First-principles data

1. La3Rh6Sb2 in Im-3m: r²SCAN net magnetization 0.04 μB per atom
2. MgHfV2O6 in P1: r2SCAN+U net magnetization 0.00 μB per atom
3. Co2V2O5(SeO3)2 in P21/m: r2SCAN+U net magnetization 0.00 μB per atom
4. Rb4NaHg3F12 in Im-3m: r²SCAN net magnetization 0.05 μB per atom
5. Fe4Pd5Cu in P4/mmm: r²SCAN net magnetization 1.42 μB per atom
6. Bi6AsO12 in R-3: r²SCAN net magnetization 0.00 μB per atom
7. GdRuAsO in P4/nmm: r²SCAN net magnetization 0.00 μB per atom
8. AgBiCuO4 in Imma: r2SCAN+U net magnetization 0.14 μB per atom